zircon (ZrSiO4), missing Zr atom (v_Zr), charge +1, spin 1/2, about C1 symmetry, nucleus: Zr with 8 O at 2.09 to 2.30 Å, 4.21 Å from the atom with the most spin | DD-PBE0 on HSE06 geometries (remark: the state is in doubt; the isotropic part is numerically unsure by about 3 MHz; the isotropic part lacks core polarization) | isotropic ⁹¹Zr HFCC: 0.83 MHz
monoclinic zirconium oxide in No. 14, missing O atom (v_O), charge +1, spin 1/2, on the O site with 3 Zr at a mean 2.09 Å, about C1 symmetry, nucleus: Zr with 6 O at 2.04 to 2.26 Å, with the most spin | DD-PBE0 on HSE06 geometries (remark: hardly checked against measurements for such a metal; much of the isotropic part may be the PAW potential's error; the isotropic part is numerically unsure by about 3 MHz; the orbital term is left out, and may be large; the isotropic part lacks core polarization) | isotropic ⁹¹Zr HFCC: -68.9 MHz
hafnium zirconate (HfZrO4) in No. 7, missing Zr atom (v_Zr), polar orthorhombic phase, Hf and Zr in alternate (001) planes, charge -1, spin 1/2, about C1 symmetry, nucleus: Zr with 7 O at 2.09 to 2.32 Å, 2.98 Å from the atom with the most spin | HSE06 (remark: the state is in doubt; the isotropic part is numerically unsure by about 3 MHz; the isotropic part lacks core polarization) | isotropic ⁹¹Zr HFCC: -18.9 MHz